Computed values

AlBGa2N4 [P-42m, #111] / DFT-PBEsol / m_h* (harmonic average over directions): 0.613 m0 / Voigt–Reuss–Hill shear modulus: 140.7 GPa / VRH Young's modulus: 349.7 GPa / c11: 356.9 GPa / c12: 160.4 GPa
BiLiO8W2 [I-4, #82] / WC / E_form: -2.07 eV atom⁻¹
CdMgSTe [Pmm2], -2.25% biaxial strain in the (100) plane, other dimensions held / mBJ / calculated energy gap: 2.00 eV
La2MgO6Zr [R3, #146] / hybrid DFT (HSE06) / E_form: -3.48 eV atom⁻¹
ordered Ca0.5Sr0.5S0.5Te0.5 [R3m, #160] / DFT-PBEsol (remark: without LO-TO splitting) / top zone-centre optical mode: 218 cm^-1
Cd2MgO6Zn3 [P3m1, #156] / hybrid DFT (HSE06) / calculated energy gap: 1.40 eV
AuCuSn [F-43m, #216] / hybrid DFT (HSE06) (remark: doubtful: it includes the strain energy of another functional's geometry) / E_form: -0.03 eV atom⁻¹
ordered Hf0.5Ti0.5Au [P4mm, #99], at 10 GPa / DFT (r2SCAN) / min. optical phonon freq. at Γ (imag. as negative): 110.0 cm^-1
TiTa2Nb3 [P4/mmm], +3% uniaxial strain along [110] / optB86b-vdW / D(E) averaged from about 0.2 eV below to about 0.2 eV above E_F: 1.685 states/eV per atom
KNaSrSn [F-43m] / r2SCAN+D3(BJ) / V/N: 32.4 A^3/atom
Zr3InB4 [Pmmm] / DFT-PBEsol (remark: without LO-TO splitting) / top zone-centre optical mode: 784 cm^-1
NaLiMgTe2 [I-4m2] / SCAN+rVV10 / conduction-band effective mass: 0.20 m0
Bi3ScS3Te3 [Pm] / HSE06+D3(BJ) (remark: doubtful) / conduction-band effective mass: 0.33 m0
InSeF [C2/m] / r2SCAN+D3(BJ) / E_form: -1.59 eV atom⁻¹
Nb5Ru [Cmmm] / hybrid DFT (HSE06) / V/N: 16.9 A^3/atom
AlCoNiRh [Pmmm, #47] / DFT (r2SCAN) / magnetization M: 0.67 μ_B/atom